Simulation summary

Rb6AuI3Br2 (C2/m) by r²SCAN+rVV10 → electric field gradient Vzz at Au -1.77 ×10²¹ V/m², electric field gradient asymmetry η at the gold nucleus 0.25, Au quadrupolar coupling constant CQ (absolute value) 23.4 MHz, highest ν_NQR(Au) 11.8 MHz
Rh/InAlP2(001) contact by r²SCAN with HSE06 band edges (remark: this method failed a lab check: a barrier's change between two contacts on one III–V crystal; this method failed a lab check: a barrier's change between two nitrides or other such compounds on Si or Ge) → Schottky barrier to the conduction band 1.10 eV, Schottky barrier to the valence band 1.13 eV
BaLa2Ir (R-3m), 193Ir Mössbauer spectrum by r2SCAN → QS(Ir) -0.74 mm/s, electric field gradient Vzz at Ir -4.80 ×10²¹ V/m², electric field gradient asymmetry η at the iridium nucleus 0.00
intermetallic VRh2Pt8 (C2/m) by r²SCAN+SOC → MAE/V 3.65 MJ/m³, magnetic anisotropy energy (MAE) 1.2 meV per magnetic atom
spinel ZnFe2O4 (Fd-3m) by r²SCANh → lattice parameter a 8.413 Å [lab value: a = 8.443 Å (spinel, X-ray diffraction)]
rock-salt PbTe (Fm-3m), Pb-on-Te antisite by HSE06 → double acceptor level (−/2−) above Ev 0.52 eV, double acceptor level (−/2−) below Ec 0.63 eV
intermetallic Ti2RhPd (P4/mmm) by r2SCAN → slowest magnon speed 17 km s⁻¹
intermetallic Sc2Pd3Au3 (R32) by r2SCAN → electric field gradient Vzz at Au -19.5 ×10²¹ V/m², electric field gradient asymmetry η at the gold nucleus 0.86, Au quadrupolar coupling constant CQ (absolute value) 258 MHz, highest ν_NQR(Au) 144 MHz